Simulation summary

When Si-terminated CoSi2(111) slab with adsorbed cyclo[C(CHCH3)CHCHCHCH] is calculated with detailed balance with unit sticking on rev-vdW-DF2 (remark: this method missed its lab check on binding energies), the log10 of the desorption rate constant in s⁻¹ at 200 °C is 1.6, the log10 of the desorption rate constant in s⁻¹ at 300 °C is 4.5 and the log10 of the desorption rate constant in s⁻¹ at 400 °C is 6.6.
We ran r2SCAN ΔSCF on a Hf atom (bonded to 5 O at 2.02 to 2.13 Å and 1 N at 2.13 Å; bonded to the added N; 2.9 Å into the monoclinic HfO2(010) from the electrode's outer plane) at N on O's site (1.7 Å into the monoclinic HfO2(010) from the electrode's outer plane) in a stack of monoclinic HfO2(010) sandwiched between W(110) electrodes with 5.6 additional O atoms/nm² (remark: atoms' shifts narrowly missed their lab check; one small model of the interface; the oxide's binding energies are probably too high) and found that its Hf 4f BE shift vs. HfF4(g) (solid from E_F, gas from E_vac) is -8.81 eV.
When SiMe3(NMe2) adsorbed on fluorinated α-Al2O3(0001), with 15.3 bridging F per nm² (coverage 0.73 per nm², intact) is calculated with RPA+rSE@PBEsol//r2SCAN+rVV10 (remark: not checked against measurements), the E_slab+ads − E_slab − E_ads,free is -0.41 eV.
We ran r2SCAN on r2SCAN+rVV10 geometries on a C atom (in C5MoO5; bonded to O, and to 3 Ir of the surface) of reacted Mo(CO)6 (split into C5MoO5 (on Ir and O) and CO (on Ir)) on p(2×2)-O/Ir(111) (0.25 ML, fcc hollow) (coverage 0.98 per nm²) (remark: other products may be lower) and found that its ground-state q_Bader(C) is 0.59 e, its atoms-in-molecules (AIM) charge on C with the core vacancy present and its charge counted is -0.16 e and its adsorbate's uptake of Bader electrons in response to core ionisation (overstates the charge transfer) is 1.25.
We ran LDA on rs-Al0.67Sc0.33N with 8.33 cation% Y (stress-free, one quasi-random Al28Sc16Y4N48 cell) (remark: the same calculation in r2SCAN+rVV10 missed its lab check) and found that its total energy relative to the wurtzite structure is 35.7 meV per formula unit.
When an O atom (bonded to 2 In and 1 Ga at 1.90 to 2.11 Å) in amorphous InGaZnO_x (In/Ga/Zn molar ratio 4/2/3) (defect-free, quenched sample 1) is calculated with LAK on r2SCAN geometries (remark: such values missed their lab check; a learned potential made the glass), the ¹⁷O QCC (C_Q) is 4.80 MHz.
We ran PBE0-D3(BJ)/SMD//B3LYP-D4 on the aqueous cleavage of the Si-H bond of Si(GeH3)F2-H (a cluster model of SiGe) by water (3 further explicit waters, in pure water, associative path) (remark: this method missed its lab check) and found that its Δ‡G at 25 °C (greatest increase from the reactants or any preceding local minimum) is 56.5 kJ mol⁻¹ and its log10 of the Eyring rate constant per bond (s⁻¹) in pure water at 25 °C is 2.9.
When a Zn atom (neighbours O at 2.00, 2.02 and 2.06 Å; nearest metal Zn at 2.72 Å; 2.1 Å from the defect) at an O vacancy (charge +1; the missing O was bonded to 1 Ga and 3 Zn; nearest metals Zn at 1.8 Å, Zn at 2.1 Å, Zn at 2.3 Å, Ga at 2.7 Å and Zn at 2.9 Å) in amorphous InGaZnO_x (In/Ga/Zn molar ratio 1/3/6) is calculated with LAK on r2SCAN geometries (remark: a learned potential made the glass; this form is never the stable one in HSE06), the local s spin magnetization inside the PAW sphere is 0.070 electrons, the l = 1 projected spin population in the atom's PAW augmentation sphere is 0.060 electrons and the atomic d spin population ρ_d within the PAW radius is 0.001 electrons.
We ran r2SCAN on 3C-SiC (F-43m) with N on 6.25% of the C sites (3.0×10²¹ cm⁻³) (periodic array of neutral dopants, at the undoped r2SCAN lattice, no spin-orbit coupling) (remark: the same calculation in HSE06 missed its lab check) and found that its optical effective mass of electrons m*_opt is 0.411 m_e and its ħω_p is 3.18 eV.
We ran RPBE on rescaled PBEsol geometries on the A step (close-packed, with a square microfacet) on the N-ended (111) surface of TiN [Fm-3m] (unreconstructed, one layer high, from the vicinal (335) surface with terraces 9.5 Å wide, second lowest-energy edge termination in PBEsol at midway chemical potentials, whose least coordinated atom is Ti with 3 neighbours, with 1.3 fewer N atoms per period than the crystal and its terraces would have) (remark: the same calculation in r2SCAN+rVV10 missed its lab check; a single point with large forces left, so relaxing it would change the energy; the unreconstructed terrace may be unstable against steps) and found that its step formation energy per period at chemical potentials midway between the elemental limits is -642 meV, its step formation energy β per unit length (chemical potentials halfway between the elemental limits) is -212.1 meV/Å, its formation energy per step period at the chemical potential of elemental titanium is -2688 meV and its formation energy per step period at the chemical potential of elemental nitrogen is 1404 meV.
When the reaction Ni(py)* + pyridine(g) → Ni(py)2* (py = pyridine) at the added Ni atom (originally bonded to 4 Cl) on NiCl2(10-14) with an extra NiCl2 formula unit (1.44 nm² cell) is calculated with RPBE//r2SCAN+rVV10 (remark: not checked against measurements), the reaction energy of the ligand uptake step is -0.17 eV.
We ran PBEsol on r2SCAN geometries on a neutral Si vacancy in TiSi2 [Fddd] (remark: not checked against measurements) and found that its E_form vs. elemental bulk Si is 2.91 eV.
We ran HSE06 on r2SCAN+rVV10 geometries on zinc-blende Al0.75Sc0.25N co-doped with 2.08% Mg on the cation sublattice and 2.08% O on the anion sublattice (stress-free, one quasi-random Al35Sc12MgN47O cell) (remark: not checked against measurements) and found that its total energy relative to the wurtzite structure is 106.7 meV per formula unit.
We ran ωB97M-V//ωB97X-D3(BJ) on the gas-phase dissociation ScH(OMe)2⁻ → ScH(OMe) + OCH3⁻ (remark: not checked against measurements) and found that its reaction energy for dissociation at 0 K is 3.83 eV.
When a slab model of the orthorhombic Pca21 Hf0.5Zr0.5O2 (101) surface (free-standing, 8 cation layers) (polar axis c, Hf and Zr in alternate planes, with 2 × (F⁻ added on the positive face and O replaced by F on the negative face) per 37 Å² cell) is calculated with one-shot HSE06 on r2SCAN+rVV10 orbitals and geometries (remark: not checked against measurements; includes the effect of the field from its faces' net charge; it may have no barrier to the lower form; only metastable), the excess energy normalised to surface area, averaged over both sides, taking the crystal and free HF and H2O at 0 K as zero is 0.728 J/m², the formation energy relative to bulk monoclinic P21/c and gas-phase HF and H2O at 0 K is 275.1 meV per cation and the reaction energy ΔE_r of the bare film with HF, releasing H2O, per pair of charges placed on the faces (negative if exothermic) is -2.470 eV.
When C on O's site in β-Ga2O3 [C2/m] (in its lowest form at each charge) is calculated with r2SCAN (remark: not checked against measurements), the (0/−) defect level above the top of the valence band is 2.60 eV, the pressure coefficient of the (0/-1) transition level relative to the valence band maximum is 2 meV/GPa and the d[E_C − ε(0/-1)]/dP is 43 meV/GPa.